Computed values

- Ge5Si7 in P2, neutral Si vacancy (site 3 of 5), 48-atom cell: DFT-r2SCAN calculated E_gap (HOMO-LUMO) 0.000 eV
- Ga2In4P3As3 in P-4m2, #115, neutral In_As (next to 4 Ga), periodic cell with 24 atoms: HSE12s (remark: doubtful: the moment doesn't fit the electron count, so bands are partly filled on this k-mesh) calculated E_gap (HOMO-LUMO) 0.000 eV, cell spin magnetic moment 1 Bohr magnetons, maximum spin magnetic moment on a single atom 0.206 Bohr magnetons